Simulation summary

Calculations on the (10-10) surface of AlVC2 [P63mc] (8.5 Å film) with PBEsol yield an ionization potential (IP) of 5.20 eV.
Calculations on a (11-20) slab of AgNaClBr [R3m] (6.1 Å thick layer) with HSE06@PBE yield a calculated E_gap of 3.87 eV.
With PBEsol, we obtain for Ca2GaTaO6 [I4/m] a density of 6.153 g/cm³, a mean nearest-neighbour distance of 2.058 Å, an a of 5.421 Å, a lattice constant c of 7.838 Å and a Ca–neighbour distance averaged over the 12 closest atoms of 2.746 Å.
Calculations on a sheet of molysite (FeCl3) [R-3] (2 layers) with LDA (remark: not the ground state) yield a magnetic moment per atom of 1.21 μB per atom.
With LDA, we obtain for GaScInN3 [Cm] a hole effective mass (harmonic mean over directions) of 1.053 mₑ.
With MACE-MPA-0 (machine-learned potential), we obtain for AgCuO [Cmme] (remark: doubtful: the cell and its end members may not have kept one structure) an energy relative to the composition-weighted average of Cu2O and Ag2O in their Pn-3m forms of -18.98 meV atom⁻¹.
With PBEsol, we obtain for Al4PAs3 [Amm2] a density of 3.388 g/cm³, a mean nearest-neighbour distance of 2.417 Å, an a of 3.982 Å, a length of lattice vector b of 7.960 Å, a lattice constant c of 11.25 Å and an Al–neighbour distance averaged over the 4 closest atoms of 2.437 Å.
Calculations on bcc Fe [Im-3m] with AM05 yield a density of electronic states g(E) within roughly 0.2 eV on either side of the Fermi level of 0.938 states/eV per atom, a Fermi-surface average of v_F of 4.048 10⁵ m/s, a spin polarization ratio near the Fermi energy of 47.29 % and a maximum atom-resolved spin moment of 2.182 Bohr magnetons. When it is measured, the ordered moment is 2.2 μB (for Fe, polarized neutron diffraction).